Simulation summary

- Hf3Zr3NiSb2 (space group P31m), neutral point defect V_Sb, 27-atom simulation cell: hybrid DFT (HSE06) average DOS within approximately ±0.4 eV of the Fermi level 0.621 states/eV per atom
- ScNi2Ge3 (space group Fmmm), point defect Co_Ni (5-fold site), 1 of 8 replaced: DFT (r2SCAN) unit cell dimension a 5.581 angstrom, lattice constant b 5.580 angstrom, unit cell dimension c 23.84 angstrom, doped-site bond distance d_avg, averaged over the 5 nearest neighbours 2.261 angstrom, ΔV_atom/V_atom -0.042 %
- Ti3VC2N2 (010) (space group C2/m), film 7.5 angstroms in thickness: hybrid DFT (HSE06) (remark: doubtful: the average over energy may be far from the value at the Fermi level itself, and can even change the other way) average DOS within approximately ±0.2 eV of the Fermi level 0.349 states/eV per atom
- MgPtIn, (100)-oriented film, ~14 Å thick, outermost In replaced by Sn: DFT (PBEsol) computed band-gap energy 0.0 eV
- PdSnSe2, (11-20)-oriented film, thickness ≈ 8 Å, indices referred to the ordered cell: DFT (PBEsol) average DOS within approximately ±0.2 eV of the Fermi level 0.632 states/eV per atom
- Pd3Te2 (space group R32), neutral point defect Pd_Te, 35-atom host supercell, Pd-rich regime: PET-MAD-S 1.6 (machine-learned potential) ΔEf 1.6 eV
- TaTi2SnSe8 (space group P3m1), neutral point defect V_Se (site 2 of 8), 36-atom simulation cell: DFT (r2SCAN) average DOS within approximately ±0.4 eV of the Fermi level 0.353 states/eV per atom
- PtNiCu6 (space group C2/m): MACE-MPA-0 (machine-learned potential) softest optical mode frequency at q = 0 (negative if unstable) 87.22 cm-1
- CdAl2SnO6 (space group R3), point defect Tl_Cd, 1 of 7 replaced: DFT (r2SCAN) unit cell dimension a 5.154 angstrom, unit cell dimension c 13.47 angstrom, doped-site bond distance d_avg, averaged over the 3 nearest neighbours 2.258 angstrom, ΔV_atom/V_atom 0.672 %
- L12 NbRu3 (311), film 3.5 angstroms in thickness: DFT (LDA) average DOS within approximately ±0.2 eV of the Fermi level 1.644 states/eV per atom
- RbLiZnO2 (space group C2/m): hybrid DFT (HSE06) computed largest gap near EF 3.814 eV, computed gap between the highest occupied and lowest unoccupied levels 3.814 eV
- TiNiSi-type LaPdSn (001), film 7.9 angstroms in thickness: PET-OMAD-S (machine-learned potential) γ_surf 1.1 J m-2
- YRh3P (100) (space group I4mm), film 7.9 angstroms in thickness: DFT (PBEsol) γ_surf 1.9 J m-2
- CsLiCl2 (100) (space group P4/nmm), film 12.1 angstroms in thickness: PBEsol+D3 computed band-gap energy 4.7 eV
- Co4Ni5Cu (space group Cm): DFT (PBEsol) average distance d_avg from Ni to the 12 nearest atoms 2.458 angstrom
- Nb3S (space group Pm-3n): DFT (LDA) average DOS within approximately ±0.4 eV of the Fermi level 0.572 states/eV per atom
- B33 ZrAl, point defect Ta_Zr, 1 of 12 replaced: PET-OMat-S (machine-learned potential) substitution energy 0.6 eV
- MnFeAs (space group F-43m), Zn substituting for Mn, 1 in 8: optB86b-vdW (remark: doubtful: it includes the strain energy of another functional's geometry) substitution energy 1.2 eV
- Au6Cu3Ga2 (space group P-1): hybrid DFT (HSE06) (remark: doubtful: it includes the strain energy of another functional's geometry) formation energy from the elements -0.1 eV/atom
- NbRuCoAg (space group Pmmm), Fe substituting for Co, 1 in 8: DFT (r2SCAN) substitution energy 0.1 eV
- In3Ga2P4Sb (space group R3m), (11-20) surface, 6.2 Å film: hybrid DFT (HSE06) computed direct band gap 1.036 eV
- Ca2Au4AgGa3 (space group P-4m2), neutral point defect Ga_i, 30-atom simulation cell: hybrid DFT (HSE06) average DOS within approximately ±0.4 eV of the Fermi level 0.324 states/eV per atom
- Ba2Y2SbAs (space group Cmcm): M11-L average DOS within approximately ±0.4 eV of the Fermi level 1.293 states/eV per atom
- Mo2Ru5Cu (space group Amm2): DFT (r2SCAN) average DOS within approximately ±0.4 eV of the Fermi level 0.749 states/eV per atom